Cd3Y (#225) (at a pressure of 2 GPa) was studied in DFT (r2SCAN) (remark: without LO-TO splitting), where its highest zone-center phonon equals 167 cm-1. ordered LaSb0.25As0.75 (#221) was studied in PET-MAD-S 1.6 (machine-learned potential), where its lowest optical phonon at the zone centre (negative if imaginary) equals 65.37 cm⁻¹. Within DFT (PBE), ordered AlP0.5As0.5 (#160) (uniaxially strained by -3% along [0001]) is found to have a calculated smallest direct gap of 1.862 eV. Within MACE-MPA-0 (machine-learned potential), In6PAs5 (#8) (remark: without LO-TO splitting) is found to have a highest zone-center phonon of 295 cm-1.